Calculated properties

Ge3Si13 in P1, interstitial Cl / DFT-r2SCAN / volume that one added Cl atom takes up: 19.7 Å³ / change of the cell's net moment with one Cl atom added: 0.00 μB
Ag₂CuSbTe₄ in I4̄2m, Clᵢ / r2SCAN+rVV10 / volume that one added Cl atom takes up: 16.7 Å³ / change of the cell's net moment with one Cl atom added: 0.00 μB
platinum silicide (Pt₃Si₂) in Cmcm, Clᵢ / DFT-r2SCAN / volume that one added Cl atom takes up: 24.9 Å³ / change of the cell's net moment with one Cl atom added: 0.00 μB
zirconium titanium nitride (Zr₂TiN₂) in C2/m, Clᵢ / DFT-r2SCAN (remark: with one N atom pushed out of its site) / volume that one added Cl atom takes up: 11.6 Å³
Hf-Co-Cd compound Hf₄Co₂Cd₅ in P2/m, Clᵢ / DFT-r2SCAN / volume that one added Cl atom takes up: 19.6 Å³ / change of the cell's net moment with one Cl atom added: 0.00 μB
Co-Al compound CoAl₃ in C2/m, Clᵢ / DFT-r2SCAN / volume that one added Cl atom takes up: 9.7 Å³ / change of the cell's net moment with one Cl atom added: 0.00 μB
Sr₃Y(BO₃)₃ in R3̄, Clᵢ / DFT-r2SCAN (remark: with one O atom pushed out of its site) / volume that one added Cl atom takes up: 30.5 Å³
titanium vanadium carbide (Ti₅VC₆) in C2/m, Clᵢ / DFT-r2SCAN (remark: with one C atom pushed out of its site) / volume that one added Cl atom takes up: 18.2 Å³
nickel germanide (Ni₅Ge₂) in P6₃cm, Clᵢ / DFT-r2SCAN / volume that one added Cl atom takes up: 16.4 Å³ / change of the cell's net moment with one Cl atom added: 0.00 μB
Ni5Si2 in Cccm, interstitial Cl / DFT-r2SCAN / volume that one added Cl atom takes up: 19.0 Å³ / change of the cell's net moment with one Cl atom added: 0.00 μB
Zn₂TeSe in R3m, Clᵢ / r2SCAN+rVV10 / volume that one added Cl atom takes up: 26.3 Å³ / change of the cell's net moment with one Cl atom added: 1 μB
platinum germanide (Pt₂Ge₅) in C2/c, Clᵢ / DFT-r2SCAN / volume that one added Cl atom takes up: 49.8 Å³ / change of the cell's net moment with one Cl atom added: 0.00 μB